DFT results

Q: What does HSE06+D3 give for PtSn3S8 in P-3m1?
A: The volume is 20.6 Å^3/atom.